DFT results

SnO, sheet by r2SCAN => ionization energy 5.79 eV
ordered W0.5Mo0.5Se2, two-dimensional (2D) nanosheet by PBE => ionization energy 5.22 eV
SnSSe, two-dimensional (2D) nanosheet by PBE => ionization energy 6.22 eV
YNbN2Br2, sheet by PBEsol (remark: doubtful) => ionization energy 6.76 eV
ordered Sn0.5Ge0.5Se, two-dimensional (2D) nanosheet, isotropic in-plane strain of +4% by rev-vdW-DF2 (remark: doubtful) => ionization energy 5.48 eV
AsSbSTe2, sheet, -1.5% biaxial strain in its plane by LAK (remark: doubtful) => ionization energy 5.97 eV
ScTeCl, two-dimensional (2D) nanosheet, cell parameters taken from GaTeCl by PBEsol => ionization energy 7.14 eV
GeTe, sheet by revPBE => ionization energy 4.16 eV
V2S3Se, sheet, +4% biaxial strain in its plane by r2SCAN (remark: doubtful) => ionization energy 6.00 eV
gallium(II) sulfide (GaS), two-dimensional (2D) nanosheet, uniaxially strained in-plane by +1%, normal to a shortest lattice vector, remaining dimensions unchanged by RPBE => ionization energy 6.01 eV
bismuth sulfide (Bi2S3), two-dimensional (2D) nanosheet, cell parameters taken from Bi2Se3 by PBE => ionization energy 6.55 eV
tin(II) iodide (SnI2), two-dimensional (2D) nanosheet by PBE+D2 => ionization energy 5.77 eV
TiSSe, two-dimensional (2D) nanosheet by vdW-DF-C09 (remark: doubtful) => ionization energy 6.36 eV
ordered W0.5Mo0.5O3, two-dimensional (2D) nanosheet by HSE06@PBE (remark: doubtful) => ionization energy 9.27 eV
LiO4Br, sheet by PBE+D3(BJ) => ionization energy 8.26 eV
Ge2PBr, two-dimensional (2D) nanosheet, isotropic in-plane strain of +2.4% by HSE06 => ionization energy 5.82 eV